Simulation summary

* LaBi$_{2}$TaO$_{7}$ (Imma, No. 74): r2SCAN+SOC spin-splitting energy ΔE (VB) 0.00 meV, VB spin-splitting coefficient α 0.00 eV Å, energy separation of the spin-split conduction bands 0.00 meV, k-linear conduction-band spin-splitting coefficient 0.00 eV Å
* BiInS (Pnma, No. 62): r2SCAN+SOC spin-splitting energy ΔE (VB) 0.00 meV, VB spin-splitting coefficient α 0.00 eV Å, energy separation of the spin-split conduction bands 0.00 meV, k-linear conduction-band spin-splitting coefficient 0.00 eV Å
* CaHBr$_{2}$ (C2/m, No. 12): r2SCAN+SOC spin-splitting energy ΔE (VB) 0.00 meV, VB spin-splitting coefficient α 0.00 eV Å, energy separation of the spin-split conduction bands 0.00 meV, k-linear conduction-band spin-splitting coefficient 0.00 eV Å
* Sr$_{4}$Th$_{3}$ZrN$_{8}$ (R$\bar{3}$m, No. 166): r2SCAN+SOC spin-splitting energy ΔE (VB) 0.00 meV, VB spin-splitting coefficient α 0.00 eV Å, energy separation of the spin-split conduction bands 0.00 meV, k-linear conduction-band spin-splitting coefficient 0.00 eV Å
* ordered CaZr$_{0.25}$Ti$_{0.75}$SiO$_{5}$ (P$\bar{1}$, No. 2): r2SCAN+SOC spin-splitting energy ΔE (VB) 0.00 meV, VB spin-splitting coefficient α 0.00 eV Å, energy separation of the spin-split conduction bands 0.00 meV, k-linear conduction-band spin-splitting coefficient 0.00 eV Å
* YBiMoO$_{6}$ (P$\bar{3}$1c, No. 163): r2SCAN+SOC spin-splitting energy ΔE (VB) 0.00 meV, VB spin-splitting coefficient α 0.00 eV Å, energy separation of the spin-split conduction bands 0.00 meV, k-linear conduction-band spin-splitting coefficient 0.00 eV Å
* BaPdSeO$_{6}$ (P312, No. 149): r2SCAN+SOC spin-splitting energy ΔE (VB) 92 meV, energy separation of the spin-split conduction bands 24 meV
* C$_{15}$H$_{18}$N$_{2}$O$_{2}$S (P$\bar{1}$, No. 2): r2SCAN+SOC spin-splitting energy ΔE (VB) 0.00 meV, VB spin-splitting coefficient α 0.00 eV Å, energy separation of the spin-split conduction bands 0.00 meV, k-linear conduction-band spin-splitting coefficient 0.00 eV Å
* KAuH$_{3}$ (I4/mmm, No. 139): r2SCAN+SOC spin-splitting energy ΔE (VB) 0.00 meV, VB spin-splitting coefficient α 0.00 eV Å, energy separation of the spin-split conduction bands 0.00 meV, k-linear conduction-band spin-splitting coefficient 0.00 eV Å
* CaSiTeO$_{6}$ (P$\bar{3}$1c, No. 163): r2SCAN+SOC spin-splitting energy ΔE (VB) 0.00 meV, VB spin-splitting coefficient α 0.00 eV Å, energy separation of the spin-split conduction bands 0.00 meV, k-linear conduction-band spin-splitting coefficient 0.00 eV Å
* BaSnTeO6 (P312): r2SCAN+SOC spin-splitting energy ΔE (VB) 27 meV, energy separation of the spin-split conduction bands 0.00 meV
* hafnium triselenide (Cmcm, No. 63): r2SCAN+SOC spin-splitting energy ΔE (VB) 0.00 meV, VB spin-splitting coefficient α 0.00 eV Å, energy separation of the spin-split conduction bands 0.00 meV, k-linear conduction-band spin-splitting coefficient 0.00 eV Å